## MgLaZn2In in I-4m2
hybrid DFT (HSE06) results
electronic density of states near the Fermi level (within about 0.2 eV): 0.465 states/eV per atom